First-principles data

compound & space group & theory & remark & harmonic formation free energy at 200 °C [eV/atom] & harmonic formation free energy at 300 °C [eV/atom] & harmonic formation free energy at 400 °C [eV/atom] \\
\hline
fluorite-type PtAl2 & Fm-3m & rev-vdW-DF2 & not checked against measurements & -0.880 & -0.876 & -0.872 \\